At the harmonic transition-state theory on rev-vdW-DF2 level, the reaction Pt(CH3)3(Cp)* → Pt(cyclo[CCHCHCHCH])(CH3)3* + H* on Si-terminated PtSi(011) (axes b < a < c) precovered with 17.7 Pt per nm² (simulation cell of 1.58 nm² in the surface plane) (remark: this method missed its lab check on clean surfaces' barriers; an adsorbed state may be short-lived; the surface itself rearranges; may be too fast, as any rise to the separated fragments isn't counted) shows a log10 of the forward rate constant in s⁻¹ at 200 °C of 4.8, a log10 of the forward rate constant in s⁻¹ at 300 °C of 6.3 and a log10 of the forward rate constant in s⁻¹ at 400 °C of 7.4. According to HSE, vacant O site near the boundary between non-crystalline La2O3 and non-crystalline SiO2 (0.3 Å deep in a-SiO2, measured from interface 1) (remark: one site in one model; this method missed its lab check) has an E(+2/0) − EV, with EV of amorphous La2O3 of 2.47 eV. According to r²SCAN, an O atom (bonded to 2 Ga and 2 Zn; to 2 Ga and 1 Zn without the defect; 2.77 Å from the defect) at an O vacancy holding one H (charge -1; as H on metal; the missing O was bonded to 2 Ga and 1 Zn; nearest metals Ga at 1.7 Å, Zn at 2.0 Å, Ga at 2.5 Å, Zn at 3.0 Å and Ga at 3.1 Å) in amorphous Ga-Zn oxide (Ga:Zn = 2:1) (remark: not checked against measurements; a learned potential made the glass; metals trap two of the electrons; without the cell's charged background, about 0.2 eV higher per unit of positive charge; with the core hole its sign may differ) has an initial-state O 1s core-level shift (CLS) from the mean O binding energy in the defect-free film of -0.12 eV and a ΔEB(O 1s, initial state) with respect to the same site in the defect-free cell of 0.22 eV. At the r²SCAN level, a K atom occupying a Li lattice site in trigonal LiNbO3 (remark: this charge state isn't settled) shows a dNN(K–O) at q = -1 of 2.30 angstrom and a potassium displacement from the lattice site in the -1 charge state of 0.52 angstrom. At the r²SCAN level, vacancy-mediated Sn diffusion in cubic TaC (space group #225) (on the C sublattice, in a pair with one C vacancy) (remark: not checked against measurements; activation energies built on it missed their lab check) shows a migration barrier in all three dimensions of 3.39 eV and an E_saddle,max (solute hops) − E_min (solute–vacancy pair) of 3.15 eV. According to HSE06 ΔSCF on r2SCAN+rVV10 geometries, a Si atom (in C3H9Si; bonded to 3 C, and to O of the surface) of reacted SiMe3Cl (split into C3H9Si (on O) and Cl (on Zr)) on bare monoclinic ZrO2(001) (coverage 0.93 per nm²) (remark: not checked against measurements; the surface is metastable, as it has a lower form; other products may be lower) has a Si 2p3/2 binding energy shift relative to Si bonded to 3 C and one Cl in gas-phase SiMe3Cl of -0.89 eV. At the harmonic transition-state theory on rev-vdW-DF2 level, the reaction Ru(cymene)(tmm)* → Ru(cymene)* + tmm* on Ru(0001) precovered with 3.8 NH per nm² (1.59 nm² cell, cymene: p-cymene, tmm: trimethylenemethane) (remark: this method missed its lab check on clean surfaces' barriers; the path may rise further; only an estimate, as no saddle converged; may be too fast, as any rise to the separated fragments isn't counted) shows a log10 of the forward rate constant in s⁻¹ at 200 °C of -0.9, a log10 of the forward rate constant in s⁻¹ at 300 °C of 1.6, a log10 of the forward rate constant in s⁻¹ at 400 °C of 3.3 and a log10(sr) at 300 °C, with sr the reactive sticking coefficient without blocking by the layer of -8.4. At the r2SCAN+rVV10//rev-vdW-DF2 level, Si2Cl6 adsorbed on Sc/Si-terminated ScSi(010) (axes c < a < b) (remark: the same calculation in rev-vdW-DF2 missed its lab check; some starts fell apart, so it may be short-lived) shows an adsorption energy (negative values indicate binding) of -3.77 eV and an E_form (ref. HCl(g), SiH4(g), H2(g)) of -8.69 eV.